[r2SCAN+rVV10] monoclinic HfO2 [P2_1/c, #14], (001) biaxial strain, ε = -1.2% (remark: doubtful): orientationally averaged effective hole mass (harmonic average) = 2.748 m₀
[r2SCAN meta-GGA] BaSrHfTiO6 [Pmmm] (remark: doubtful): orientationally averaged effective hole mass (harmonic average) = 1.297 m₀